Computed values

We ran revM06 on the cesium rubidium calcium hydride CsRbCaH4 (space group Cmcm, #63) (remark: doubtful: it includes the strain energy of another functional's geometry) and found that its energy of mixing ΔE_mix (reference states: Cs2CaH4 and Rb2CaH4, both in space group I4/mmm) is 4.819 meV/atom.